non-crystalline SiO2 with 4.1 surface OH groups per square nanometer, bis(2,4-dimethylpentadienyl)ruthenium adsorbed on a full inhibitor layer of bis(dimethylamino)dimethylsilane (bound by SiMe2(NMe2)2 + H* → SiC4H12N* + C2H7N; 2.1 per nm²), less one molecule per cell,, 1.45 nm² cell, gas at 10 Pa by transition-state theory on ωB97M-V//r2SCAN+rVV10 (remark: not checked against measurements; one patch of a glass that a learned potential made; the reference layer relaxed to a lower form; the slab has a lower form; with estimated vibrations) => log₁₀ of the equilibrium fractional surface coverage of the undissociated molecule at 250 °C, reactions excluded -7.4